A-La2O3, interstitial H atom, charge 0, spin 1/2, about D3d symmetry, nucleus: La with 7 O at 2.37 to 2.74 Å and 1 H at 2.74 Å, 2.74 Å from the atom with the most spin, mean of 6 alike
functional: PBEsol on HSE06 geometries
remark: this charge is never the stable one; the isotropic part lacks core polarization
isotropic ¹³⁹La hyperfine coupling a: -13.3 MHz
axial ¹³⁹La hyperfine coupling b (A∥ = a + 2b): 0.24 MHz

monoclinic HfO2 in P21/c, La on Hf's site, charge 0, spin 1/2, about C1 symmetry, nucleus: La with 7 O at 2.24 to 2.44 Å, part of the defect, 2.36 Å from the atom with the most spin
functional: PBEsol on HSE06 geometries
remark: the isotropic part lacks core polarization
isotropic ¹³⁹La hyperfine coupling a: 98.2 MHz
axial ¹³⁹La hyperfine coupling b (A∥ = a + 2b): 48.2 MHz